DFT results

- MoTi4C4 [I4/m, #87]: SG4 density of states within about 0.2 eV of the Fermi level 0.465 states/eV per atom
- YMg5, thin (101)-oriented layer, approximately 13 Å in thickness, {301}-oriented in the parent tetragonal frame, calcium in place of the outermost magnesium: HSE06 hybrid DFT density of states within about 0.2 eV of the Fermi level 0.648 states/eV per atom
- Sc2Ba2Sb2P [I4/mmm, #139]: DFT (PBEsol) density of states within about 0.2 eV of the Fermi level 0.853 states/eV per atom, shear modulus (Hill average) 27.12 GPa, Young's modulus (Hill average) 67.94 GPa, elastic constant C11 124.5 GPa, elastic constant C12 21.51 GPa, elastic constant C13 11.95 GPa
- In2AlBSb4 [Cm]: DFT (PBEsol) density of states within about 0.2 eV of the Fermi level 0.079 states/eV per atom, shear modulus (Hill average) 26.24 GPa, Young's modulus (Hill average) 67.46 GPa, Poisson's ratio (Hill average) 0.285, Vickers hardness (empirical estimate) 3.963 GPa, longitudinal speed of sound in a polycrystal 3.993 km/s
- Y6Al2N [Fm-3m], (111) surface, 16.4 Å film: r²SCAN+SOC density of states within about 0.2 eV of the Fermi level 0.901 states/eV per atom
- YTi2Rh2 [I4/mmm], (100) surface, 4.2 Å film: r²SCAN+SOC density of states within about 0.2 eV of the Fermi level 1.157 states/eV per atom
- NiPt2Y3 [P21/m, #11], (100) surface plane, film thickness 10.9 Å: DFT (PBEsol) density of states within about 0.2 eV of the Fermi level 0.725 states/eV per atom
- Ba5Ga [P4/mmm], (110) surface, 5.8 Å film: DFT (PBEsol) density of states within about 0.2 eV of the Fermi level 1.573 states/eV per atom
- Ir4Sc5Mg [P4/mmm, #123], (110) surface plane, film thickness 4.4 Å: r2SCAN meta-GGA (remark: doubtful) density of states within about 0.2 eV of the Fermi level 0.657 states/eV per atom
- L10 CuAu [P4/mmm, #123]: r²SCAN+SOC density of states within about 0.2 eV of the Fermi level 0.297 states/eV per atom
- Cr2AlC (chromium aluminum carbide) [R-3m, #166], (11-20) surface plane, film thickness 8.4 Å: HSE12s density of states within about 0.2 eV of the Fermi level 0.242 states/eV per atom, spin polarisation near the Fermi level 22.91 %, largest spin moment on one atom 3.060 μB
- Sr2Pd2Bi3, (100) film, about 11 Å thick (on the ordered crystal's own axes), with P for the outermost Bi: DFT (PBEsol) (remark: doubtful) density of states within about 0.2 eV of the Fermi level 0.329 states/eV per atom
- SbSe [C2/m, #12]: r²SCAN+rVV10 density of states within about 0.2 eV of the Fermi level 0.076 states/eV per atom
- GaNi2Ca [P63/mmc, #194], (11-20) surface plane, film thickness 10.2 Å: r²SCAN+rVV10 (remark: doubtful) density of states within about 0.2 eV of the Fermi level 0.745 states/eV per atom
- AlGaAu2Ba [I-4m2, #119], (100) surface plane, film thickness 4.5 Å: r2SCAN meta-GGA density of states within about 0.2 eV of the Fermi level 0.929 states/eV per atom
- Al3CuPd2La3 [P-62m, #189]: HSE06 hybrid DFT density of states within about 0.2 eV of the Fermi level 0.465 states/eV per atom
- CuGd [Pm-3m, #221], (110) surface plane, film thickness 7.3 Å: DFT (PBEsol) density of states within about 0.2 eV of the Fermi level 1.337 states/eV per atom, spin polarisation near the Fermi level -19.22 %, largest spin moment on one atom 7.056 μB
- Sn4Zn2Sr3, thin (110)-oriented layer, thickness ≈ 9 Å, indices referred to the ordered cell, Pb substituted for the outermost Sn: HSE06 hybrid DFT density of states within about 0.2 eV of the Fermi level 0.432 states/eV per atom
- Ir5Cr [P-62m, #189], (10-10) surface plane, film thickness 16.2 Å: r2SCAN meta-GGA (remark: doubtful: the cells may be in different spin or electronic states, so their differences needn't come from the stated change) density of states within about 0.2 eV of the Fermi level 1.061 states/eV per atom
- SnHfSc, thin (100)-oriented layer, approximately 8 Å in thickness, {110}-oriented in the parent tetragonal frame, zirconium in place of the outermost scandium: HSE12 density of states within about 0.2 eV of the Fermi level 0.668 states/eV per atom
- SrAgGe3 [I4mm], (100) surface, 9.1 Å film: PBEsol+D3(BJ) (remark: doubtful) density of states within about 0.2 eV of the Fermi level 0.281 states/eV per atom
- Al5Co4Mn [P4/mmm, #123], (110) surface plane, film thickness 6.0 Å: r2SCAN meta-GGA density of states within about 0.2 eV of the Fermi level 0.442 states/eV per atom, spin polarisation near the Fermi level -23.02 %, largest spin moment on one atom 3.839 μB
- Ga3Ag3Ca [P21/m, #11], (001) surface plane, film thickness 8.9 Å: DFT (PBEsol) density of states within about 0.2 eV of the Fermi level 0.389 states/eV per atom
- In3Cu [P21/m, #11], (010) surface plane, film thickness 11.8 Å: BEEF-vdW density of states within about 0.2 eV of the Fermi level 0.440 states/eV per atom